DFT results

## amorphous InGaZnO4, Zn atom (bonded to 4 O; 2.70 Å from the defect) at interstitial H (charge -1; as H on metal; nearest metals Zn at 1.6 Å, Ga at 1.9 Å, Zn at 2.7 Å, Zn at 3.0 Å and Zn at 3.6 Å)
r2SCAN results
remark: such values missed their lab check; a learned potential made the glass; usually not the lowest form at this charge
quadrupole coupling C_Q of ⁶⁷Zn: -30.0 MHz
field-gradient asymmetry η: 0.83